Computed values

compound & case & method & remark & result \\
\hline
CsCl-type IrAl(110) surface with an annealed, randomly deposited H coverage of 7.9 nm⁻² & averaged over 2 configurations, surface cell area 101 Å² & r2SCAN & not checked against measurements; a wider cell would probably scatter more & k∥-conserving fraction of electron reflection 0.78; probability of electron reflection into another band 0.08 \\
gaseous SnCp2 & name: bis(cyclopentadienyl)tin & ωB97M-V//ωB97X-D3(BJ) & - & C 2p component of the MO emptied upon vertical ionization 98 %; r.m.s. radius of the orbital that loses an electron on vertical ionisation 2.8 Å \\
gas-phase dissociative ionization e⁻ + SeMe(vinyl) → SeMe⁺ + C2H3 + 2 e⁻ & - & r2SCAN-D4//ωB97X-D3(BJ) & not checked against measurements & thermochemical onset at 0 K 11.79 eV \\
oxygen vacancy (V_O) close to the interface between amorphous HfO2 and amorphous InGaZnO4 & interface 1, depth 6.4 Å into a-InGaZnO4, CN(Ga) = 1, CN(In) = 2, CN(Zn) = 1, Fermi energy at the a-InGaZnO4 VBM, molecular O2 as reference & HISS & one site in one model; not checked against measurements & E_form(q = +1) 2.02 eV; E_form(q = 0) 4.59 eV \\
reaction Al(N(CH3)2)(MeCp)* → Al(N(CH3)2)* + (MeCp)* on Al/Sc-terminated Al3Sc(111) & - & RPBE//rev-vdW-DF2 & this method puts whole depositions too far uphill & energy change of the surface reaction, each species adsorbed on its own -0.54 eV \\
gas-phase dissociative electron attachment e⁻ + SbMe2(SMe) → SbMe(SMe) + CH3⁻ & - & PBE0-D3(BJ)//ωB97X-D3(BJ) & not checked against measurements & thermochemical onset at 0 K 2.42 eV \\
gas-phase reaction Al(CH3)2Br → Al(CH2)Br + CH4 & - & ωB97M(2)//PBE0-D3(BJ) & the same calculation in ωB97M-V missed its lab check on main-group barriers & single-step activation enthalpy at 298 K 343.6 kJ mol⁻¹ \\
elementary step CHOH* → COH* + H* on the Ru/Si-terminated (110) surface of RuSi in the CsCl structure type & - & optB88-vdW//rev-vdW-DF2 & the same calculation in rev-vdW-DF2 missed its lab check & barrier height from the adsorbed reactant to the transition state 0.72 eV \\